## Sn3Pt2PdYLa2 in #38
r²SCAN results
nearest neighbours (Pd–Sn): 2.79 Å
nearest neighbours (Pt–Sn): 2.85 Å
nearest neighbours (Y–Pt): 3.05 Å
nearest neighbours (La–Pt): 3.11 Å

## Ce10S19 in #86
r²SCAN results
nearest neighbours (S–S): 2.13 Å
nearest neighbours (Ce–S): 2.87 Å

## Sr2LaAg6 in P6/mmm
r²SCAN results
nearest neighbours (Ag–Ag): 2.75 Å
nearest neighbours (La–Ag): 3.38 Å
nearest neighbours (Sr–Ag): 3.39 Å

## PdTh6Sb2 in #189
r²SCAN+rVV10 results
nearest neighbours (Th–Pd): 2.95 Å
nearest neighbours (Th–Sb): 3.28 Å

## Co2TeO3 in C2/c
r²SCAN+U results
nearest neighbours (Co–O): 1.94 Å
nearest neighbours (Te–O): 1.99 Å

## ordered HfAs0.75P0.25 in #164
r²SCAN results
nearest neighbours (Hf–P): 2.57 Å
nearest neighbours (Hf–As): 2.64 Å

## AuPd3Ca2 in #166
r²SCAN results
nearest neighbours (Pd–Au): 2.73 Å
nearest neighbours (Ca–Pd): 3.21 Å

## Al2CaBa2Ge2 in #71
r²SCAN results
nearest neighbours (Al–Al): 2.49 Å
nearest neighbours (Al–Ge): 2.54 Å
nearest neighbours (Ba–Ge): 3.40 Å
nearest neighbours (Ca–Al): 3.47 Å

## TaFeSr2O6 in #14
r²SCAN+U results
nearest neighbours (Ta–O): 1.98 Å
nearest neighbours (Fe–O): 2.02 Å
nearest neighbours (Sr–O): 2.56 Å

## V4CrSe8 in #216
r²SCAN results
nearest neighbours (Cr–Se): 2.43 Å
nearest neighbours (V–Se): 2.46 Å

## PdNiLa4 in #124
r²SCAN results
nearest neighbours (La–Ni): 3.03 Å
nearest neighbours (La–Pd): 3.15 Å

## Al2CaGeO6 in #15
r²SCAN results
nearest neighbours (Ge–O): 1.74 Å
nearest neighbours (Al–O): 1.79 Å
nearest neighbours (Ca–O): 2.35 Å